First-principles data

chalcopyrite CdSiAs2 (space group I-42d), +4.5% shear strain between [110] and [001] by r2SCAN+rVV10 -> computed smallest direct gap 0.990 eV; vs experimental value: unstrained CdSiAs2 (chalcopyrite, I-42d): band gap = 1.55 eV (at Γ)
SnBrI3 (space group P21) by DFT-LDA -> computed smallest direct gap 1.705 eV
Ag3NbS2TeSe (space group Cm), -2% biaxial strain in the (001) plane by GGA-PBEsol -> computed smallest direct gap 1.640 eV
AgIrS2 (space group R3m), at the lattice parameters of KIrS2 by HISS -> computed smallest direct gap 1.901 eV
CdZn3STe3 (space group R3m) by HSE06 hybrid DFT -> computed smallest direct gap 1.742 eV, hole mass (harmonic mean over directions) 0.271 m_e
SnSi3 (space group P-4m2), at 2 GPa by MS0 -> computed smallest direct gap 1.007 eV
Be2Si2PBi3 (space group C2) by HSE12s -> computed smallest direct gap 0.854 eV
AgCuMgSnTe4 (space group I-4), +2% strain along [001], no Poisson relaxation by HSE06 hybrid DFT -> computed smallest direct gap 0.841 eV, energy relative to the unstrained cell 2.093 meV/atom, uniaxial stress, positive in tension 1.072 GPa